Calculations on rock-salt YBi in Fm-3m with r2SCAN+rVV10 yield a theoretical density of 7.94 g/cc, an energy above the lowest-energy combination of other phases of -281 meV per atom, a cohesive energy per atom of 4.59 eV per atom and a DOS(EF) of 0.11 per eV per atom.
Calculations on K4CrAgSb2 in #51 with r2SCAN yield a theoretical density of 3.35 g/cc, an energy above the lowest-energy combination of other phases of 81 meV per atom and a cohesive energy per atom of 2.24 eV per atom.
Calculations on hexagonal Hg2NBr with r2SCAN+rVV10 yield a theoretical density of 7.67 g/cc, an energy above the lowest-energy combination of other phases of 391 meV per atom and a cohesive energy per atom of 1.81 eV per atom.
Calculations on Cr3SeBr7 in #156 with r2SCAN+rVV10 yield a theoretical density of 4.74 g/cc, an energy above the lowest-energy combination of other phases of 13 meV per atom and a cohesive energy per atom of 3.24 eV per atom.
With r2SCAN, we obtain for BaGa2O4 in #66 a theoretical density of 5.04 g/cc, an energy above the lowest-energy combination of other phases of 131 meV per atom and a cohesive energy per atom of 5.04 eV per atom.
Calculations on CaRh2Si2 in I4/mmm with r2SCAN yield a theoretical density of 6.04 g/cc, an energy above the lowest-energy combination of other phases of -119 meV per atom, a cohesive energy per atom of 5.51 eV per atom and a DOS(EF) of 0.28 per eV per atom.
Calculations on NaCoN in #131 with r2SCAN yield a theoretical density of 3.53 g/cc, an energy above the lowest-energy combination of other phases of 106 meV per atom and a cohesive energy per atom of 3.52 eV per atom.
Calculations on BaCrO2 in Cmcm with r2SCAN yield a theoretical density of 5.46 g/cc and a cohesive energy per atom of 5.20 eV per atom.